{"formula": "hydroxylated (-111) surface of monoclinic HfO2, with 2.3 terminal and 2.3 bridging OH per nm², after 4.6 OH per nm² have been exchanged for F", "case": "one impact of a neutral 25 eV Ar atom, impinging normally, impact parameters 1.81 Å (O, 0.2 Å below the top) and 0.91 Å (O, 1.0 Å below the top), slab 0 K, depth below the host's uppermost atom, negative if above", "xc": "r2SCAN molecular dynamics", "remark": "one trajectory, not a mean", "instantaneous separation r between the projectile and its nearest neighbour at 1.2 fs [Å]": 3.71, "instantaneous separation r between the projectile and its nearest neighbour at 7.1 fs [Å]": 3.23, "instantaneous separation r between the projectile and its nearest neighbour at 13 fs [Å]": 2.81, "instantaneous separation r between the projectile and its nearest neighbour at 18.9 fs [Å]": 2.50, "instantaneous separation r between the projectile and its nearest neighbour at 24.9 fs [Å]": 2.11, "instantaneous separation r between the projectile and its nearest neighbour at 32.8 fs [Å]": 1.76}
{"formula": "pristine TiN(100)", "case": "one impact of a neutral 15 eV Ar atom, launched straight down at a 0 K slab, toward a spot 0.1 Å from the middle of the widest space between top atoms, on a line 1.40 Å from one top N and 1.58 Å from a second, depths counted down from the highest host atom, negative values lying above it", "xc": "r2SCAN molecular dynamics", "remark": "one trajectory, not a mean", "instantaneous separation r between the projectile and its nearest neighbour at 66.1 fs [Å]": 2.48, "instantaneous separation r between the projectile and its nearest neighbour at 85.8 fs [Å]": 2.57, "instantaneous separation r between the projectile and its nearest neighbour at 102.6 fs [Å]": 3.18, "instantaneous separation r between the projectile and its nearest neighbour at 116.6 fs [Å]": 3.54, "instantaneous separation r between the projectile and its nearest neighbour at 130.7 fs [Å]": 3.88, "instantaneous separation r between the projectile and its nearest neighbour at 144.7 fs [Å]": 4.21}
{"formula": "β-Si3N4(0001) with 6.0 NH2 and 6.0 NH per nm²", "case": "one impact of a neutral 50 eV Ar atom, incident along the normal, aimed at a point 0.1 Å from the highest Si atom, on a line that passes 0.52 Å from H 0.9 Å above the top and 0.98 Å from N at the top, slab at 0 K, depths below the host's highest atom, negative above it", "xc": "r2SCAN molecular dynamics", "remark": "one trajectory, not a mean", "instantaneous separation r between the projectile and its nearest neighbour at 29.3 fs [Å]": 1.62, "instantaneous separation r between the projectile and its nearest neighbour at 31.8 fs [Å]": 1.58, "instantaneous separation r between the projectile and its nearest neighbour at 60 fs [Å]": 1.85, "instantaneous separation r between the projectile and its nearest neighbour at 93.5 fs [Å]": 2.83, "instantaneous separation r between the projectile and its nearest neighbour at 124.1 fs [Å]": 3.43, "instantaneous separation r between the projectile and its nearest neighbour at 155.5 fs [Å]": 3.64}
{"formula": "GaN(0001) with an Cl to top-Ga ratio of 3:4", "case": "one impact of a neutral 35 eV Ar atom, normal-incidence trajectory aimed 0.1 Å off the highest atom (Cl), 0.13 Å from Cl at height 2.1 Å above the top and 0.40 Å from top-level Ga, slab at 0 K, depths from the highest host atom, positive downward", "xc": "r2SCAN molecular dynamics", "remark": "one trajectory, not a mean", "instantaneous separation r between the projectile and its nearest neighbour at 51.2 fs [Å]": 2.96, "instantaneous separation r between the projectile and its nearest neighbour at 70.5 fs [Å]": 3.17, "instantaneous separation r between the projectile and its nearest neighbour at 91.2 fs [Å]": 3.26, "instantaneous separation r between the projectile and its nearest neighbour at 110.8 fs [Å]": 3.42, "instantaneous separation r between the projectile and its nearest neighbour at 130.5 fs [Å]": 3.78}
{"formula": "(2×1)-reconstructed silicon (100) surface with one fluorine atom bonded to each dimer atom", "case": "one impact of a neutral 75 eV Ar atom, normal incidence, aimed at a point 0.1 Å from the middle of the widest gap between the top atoms, trajectory passing 1.89 Å from a Si atom 1.2 Å below the top and 0.15 Å from a Si atom 2.5 Å below the top, slab at 0 K, depth measured down from the host's highest atom, negative above it", "xc": "r2SCAN molecular dynamics", "remark": "one trajectory, not a mean", "instantaneous separation r between the projectile and its nearest neighbour at 21.3 fs [Å]": 1.97, "instantaneous separation r between the projectile and its nearest neighbour at 25.1 fs [Å]": 1.39, "instantaneous separation r between the projectile and its nearest neighbour at 26.9 fs [Å]": 1.27, "instantaneous separation r between the projectile and its nearest neighbour at 87.1 fs [Å]": 2.88, "instantaneous separation r between the projectile and its nearest neighbour at 211.9 fs [Å]": 2.28, "instantaneous separation r between the projectile and its nearest neighbour at 336.9 fs [Å]": 3.01}
{"formula": "(0001) face of α-quartz SiO2 bearing 9.7 geminal Si–OH per nm², after 2.8 HCl per nm² were added", "case": "one impact of a neutral 25 eV Ar atom, incident along the normal, on a line that passes 1.88 Å from Cl 2.1 Å above the top and 0.48 Å from H 0.6 Å above the top, slab at 0 K, depths below the host's highest atom, negative above it", "xc": "r2SCAN molecular dynamics", "remark": "one trajectory, not a mean", "instantaneous separation r between the projectile and its nearest neighbour at 1.2 fs [Å]": 3.71, "instantaneous separation r between the projectile and its nearest neighbour at 7.1 fs [Å]": 3.17, "instantaneous separation r between the projectile and its nearest neighbour at 13 fs [Å]": 2.68, "instantaneous separation r between the projectile and its nearest neighbour at 19 fs [Å]": 2.30, "instantaneous separation r between the projectile and its nearest neighbour at 25.1 fs [Å]": 2.13, "instantaneous separation r between the projectile and its nearest neighbour at 31.5 fs [Å]": 1.85}
{"formula": "Mo(110) with 0.5 ML O in threefold hollows, (2×1)", "case": "one impact of a neutral 25 eV Ar atom, incident along the normal, on a line that passes 0.97 Å from Mo 0.1 Å below the top and 1.70 Å from Mo at the top, slab at 0 K, depths below the host's highest atom, negative above it", "xc": "r2SCAN molecular dynamics", "remark": "one trajectory, not a mean", "instantaneous separation r between the projectile and its nearest neighbour at 1.2 fs [Å]": 3.75, "instantaneous separation r between the projectile and its nearest neighbour at 7.1 fs [Å]": 3.28, "instantaneous separation r between the projectile and its nearest neighbour at 13 fs [Å]": 2.88, "instantaneous separation r between the projectile and its nearest neighbour at 19 fs [Å]": 2.33, "instantaneous separation r between the projectile and its nearest neighbour at 25.4 fs [Å]": 1.80, "instantaneous separation r between the projectile and its nearest neighbour at 30.2 fs [Å]": 1.64}
{"formula": "bare (0001) face of Ru", "case": "one impact of a neutral 35 eV Ar atom, normal impact, in-plane distance from the aim point 0.77 Å for outermost-layer Ru and 1.30 Å for Ru at depth 2.0 Å, sample at 0 K, depths referenced to the topmost host atom, negative outward", "xc": "r2SCAN molecular dynamics", "remark": "one trajectory, not a mean", "instantaneous separation r between the projectile and its nearest neighbour at 29.5 fs [Å]": 1.69, "instantaneous separation r between the projectile and its nearest neighbour at 38.6 fs [Å]": 1.81, "instantaneous separation r between the projectile and its nearest neighbour at 56.1 fs [Å]": 2.58, "instantaneous separation r between the projectile and its nearest neighbour at 64 fs [Å]": 2.98, "instantaneous separation r between the projectile and its nearest neighbour at 71.7 fs [Å]": 3.28, "instantaneous separation r between the projectile and its nearest neighbour at 87.1 fs [Å]": 4.14}
{"formula": "1L-WSe2", "case": "one impact of a neutral 15 eV Ar atom, θ = 0°, impact parameters 0.51 Å to the topmost Se and 1.48 Å to W 1.7 Å below the top, T = 0 K, depth z positive into the slab from the highest host atom, z < 0 above it", "xc": "r2SCAN molecular dynamics", "remark": "one trajectory, not a mean", "instantaneous separation r between the projectile and its nearest neighbour at 56.8 fs [Å]": 2.63, "instantaneous separation r between the projectile and its nearest neighbour at 71.9 fs [Å]": 2.73, "instantaneous separation r between the projectile and its nearest neighbour at 86.4 fs [Å]": 3.06, "instantaneous separation r between the projectile and its nearest neighbour at 100.4 fs [Å]": 3.50, "instantaneous separation r between the projectile and its nearest neighbour at 114.4 fs [Å]": 3.97}
{"formula": "bare (100) face of W", "case": "one impact of a neutral 25 eV He atom, normally incident, aimed 1.81 Å from one top-layer W atom and 1.89 Å from another, substrate temperature 0 K, depths relative to the highest substrate atom, negative above it", "xc": "r2SCAN molecular dynamics", "remark": "one trajectory, not a mean", "instantaneous separation r between the projectile and its nearest neighbour at 0.4 fs [Å]": 3.52, "instantaneous separation r between the projectile and its nearest neighbour at 2.3 fs [Å]": 2.98, "instantaneous separation r between the projectile and its nearest neighbour at 4.1 fs [Å]": 2.50, "instantaneous separation r between the projectile and its nearest neighbour at 6 fs [Å]": 2.10, "instantaneous separation r between the projectile and its nearest neighbour at 8 fs [Å]": 1.86, "instantaneous separation r between the projectile and its nearest neighbour at 10 fs [Å]": 1.71}
{"formula": "free monolayer of h-BN", "case": "one impact of a neutral 15 eV Ar atom, incident along the normal, aimed at a point 0.1 Å from the middle of the widest gap between the top atoms, on a line that passes 1.35 Å from N at the top and 1.38 Å from B at the top, slab at 0 K, depths below the host's highest atom, negative above it", "xc": "r2SCAN molecular dynamics", "remark": "one trajectory, not a mean", "instantaneous separation r between the projectile and its nearest neighbour at 1.3 fs [Å]": 3.51, "instantaneous separation r between the projectile and its nearest neighbour at 8.9 fs [Å]": 2.92, "instantaneous separation r between the projectile and its nearest neighbour at 16.6 fs [Å]": 2.40, "instantaneous separation r between the projectile and its nearest neighbour at 26.7 fs [Å]": 2.02, "instantaneous separation r between the projectile and its nearest neighbour at 62.9 fs [Å]": 3.18, "instantaneous separation r between the projectile and its nearest neighbour at 87.6 fs [Å]": 3.77}
{"formula": "clean Cu(111) dosed with 9.1 Cl atoms per nm²", "case": "one impact of a neutral 35 eV Ar atom, normal incidence, aimed at a point 0.1 Å from the middle of the widest gap between the top atoms, trajectory passing 0.09 Å from a Cu atom 0.5 Å below the top and 1.39 Å from a Cu atom 2.5 Å below the top, slab at 0 K, depth measured down from the host's highest atom, negative above it", "xc": "r2SCAN molecular dynamics", "remark": "one trajectory, not a mean", "instantaneous separation r between the projectile and its nearest neighbour at 1 fs [Å]": 3.73, "instantaneous separation r between the projectile and its nearest neighbour at 6 fs [Å]": 3.34, "instantaneous separation r between the projectile and its nearest neighbour at 11 fs [Å]": 2.69, "instantaneous separation r between the projectile and its nearest neighbour at 16 fs [Å]": 2.04, "instantaneous separation r between the projectile and its nearest neighbour at 21.4 fs [Å]": 1.43, "instantaneous separation r between the projectile and its nearest neighbour at 23.9 fs [Å]": 1.30}